SevenNet-0 (machine-learned potential) run on CaAu2GaAl (I-4m2, No. 119) finished: mean atomic volume = 21.0 Å³/atom
DFT (r2SCAN) run on half-Heusler MgNiSb (F-43m, No. 216), Ag_Mg defect, 1 in 8 finished: a = 6.034 Å, mean distance between the dopant and its 4 nearest neighbours = 2.627 Å, change in cell volume per atom = 0.052 %
DFT (r2SCAN) run on BaLaZn2Si2 (P-3m1, No. 164), (11-20) facet, 6.4 Å film (remark: doubtful) finished: density of states within about 0.2 eV of the Fermi energy = 0.517 states/eV per atom
TASK run on La2Rh3CuGa4 (P-4m2) finished: density of states within about 0.4 eV of the Fermi energy = 0.625 states/eV per atom